First-principles data

| Formula | Symmetry | Case | Functional | Result | measured |
|---|---|---|---|---|---|
| ordered K0.5Na0.5BaVO4 | P-3m1 | - | DFT (r2SCAN) | energy gain upon hole self-trapping 0.91 eV; self-trapped hole level depth 2.43 eV | - |
| BaAlSi (10-12) surface | P63/mmc | - | DFT (PBE) | work function φ 3.16 eV | - |
| BaBi2O6 | P-31m | face: (0 0 1) | PET-OMat, on slabs that it relaxed and DFT didn't | average surface energy of the equilibrium crystal shape from slabs relaxed only with a machine-learning potential 0.60 J m-2; Wulff area fraction of the predominant crystal form, from slabs optimized solely with a machine-learned interatomic potential 41 %; equilibrium crystal shape (ECS) flatness with MLFF-only slab relaxation 1.11; elongation ratio of the Wulff construction (ML-potential-relaxed slabs, no DFT relaxation) 1; Wulff shape sphericity from slabs relaxed only with a machine-learned potential 0.94; relative area of {001} on the equilibrium crystal shape (ECS), from slabs optimised with an ML interatomic potential alone 10 % | - |
| LiSrBr3 | Pnma | - | r2SCAN+U, at the ground state's structure | estimated E_CBM − E_5d for Eu²⁺ 1.39 eV | - |
| HfO2: polar orthorhombic HfO2 with 3 O removed, in charge state +2, structure 56c3ee | - | - | PBEsol | relative energy (starting structure = 0) 0.40 eV | - |
| LiCaAu | F-43m | (331) surface | DFT (r2SCAN) | surface energy per unit area 0.58 J m-2 | - |
| Ca3Y2O6 | C2 | - | DFT (r2SCAN) | density ρ 3.99 g/cm³; crystal binding energy relative to isolated atoms 6.28 eV atom⁻¹ | - |
| Cs2PbF6 | P-3m1 | - | DFT (r2SCAN) | ΔE_f -2.66 eV atom⁻¹ | - |
| Li-doped (10^16.35 cm⁻³) CuBr alloyed with 50% CuI and grown at 225 °C with an anion share of 0.95 | - | - | HSE (33% exact exchange) defect energies in mass action | log10 hole carrier concentration (cm-3) 19.94 | - |
| Sr2BiInO6 | R-3 | - | DFT (r2SCAN) | atomic volume 14.2 Å^3/atom | - |
| Rb2PtI4 | P4/mmm | - | r2SCAN+rVV10 | atomic volume 43.9 Å^3/atom | - |
| CH4 bound to the Ca atom in the −2% strained MgO(001) surface | - | - | CCSD(T) embedded in MP2 and periodic PBE-D3 | binding energy E_bind 0.178 eV | - |
| Ba5Nb2O10 | C2 | - | DFT (r2SCAN) | atomic volume 16.5 Å^3/atom | - |
| CuAlTe2 | P-4m2 | - | r2SCAN+rVV10 | magnetic moment 0.00 μ_B/atom | - |
| ordered CeNBr0.5Cl0.5 | P4mm | - | hybrid DFT (HSE06) | computed band gap 2.66 eV | - |
| marcasite CoS2 | - | - | DFT (r2SCAN) | density ρ 4.73 g/cm³; energy relative to competing phases -25 meV per atom; crystal binding energy relative to isolated atoms 4.00 eV atom⁻¹; density of states at the Fermi level 0.33 per eV per atom | CoS2 (cattierite, Pa-3): density = 4.8 g/cm³ |
| Cs2PtI6 | Fm-3m | - | r2SCAN+rVV10 | magnetic moment 0.00 μ_B/atom | - |
| AlN: AlN with 2 B and 1 Si added, and 2 Al removed, in charge state +2, structure 1d6e59 | - | - | PBEsol | relative energy (starting structure = 0) 0.07 eV | - |
| Si: silicon with 5 H added, structure 238e37 | - | - | PBEsol | relative energy (starting structure = 0) 1.87 eV | - |
| MgTe with 48% ZnTe, doped with 10^17.65 cm⁻³ Li, grown at 600 °C with anion share 1 | - | - | HSE (33% exact exchange) defect and phase energies in mass action | solute supersaturation Δμ -0.284 eV | - |
| BiOBr2 | I4/mmm | - | r2SCAN+rVV10 | ΔE_f -0.91 eV atom⁻¹ | - |
| La3Rh4Ge4 | Immm | - | DFT (r2SCAN) | atomic volume 20.5 Å^3/atom | - |
| Nb3Os2CuSn3 | P-62m | - | DFT (r2SCAN) | bulk elastic modulus 189 GPa | - |
| NC–Si–Si–NH2 surface dimer under −2% strain | - | - | DFT (PBE) | strain plus steric repulsion energy -0.05 eV per dimer; ionization energy E_I 5.76 eV | - |